## amorphous InGaZnO4 of low density (5.24 g/cm³), In atom (neighbours O at 2.12, 2.14, 2.16, 2.16, 2.25 and 2.33 Å; nearest metal Ga at 3.08 Å; 4.63 Å from the defect) at an O vacancy (charge +1; the missing O was bonded to 1 In, 1 Ga and 1 Zn; nearest metals Ga at 1.7 Å, In at 2.2 Å, Zn at 3.0 Å, Zn at 3.4 Å and Zn at 3.8 Å)
LAK on r²SCAN geometries results
remark: not checked against measurements; a learned potential made the glass; the isotropic part lacks core polarization; this form is never the stable one in HSE06
Fermi contact term for ¹¹⁵In: -22.4 MHz
principal value of A(¹¹⁵In) with the smallest magnitude: -22.1 MHz
principal value of A(¹¹⁵In) with the second-largest magnitude: -22.1 MHz
principal ¹¹⁵In hyperfine coupling constant of greatest magnitude: -22.9 MHz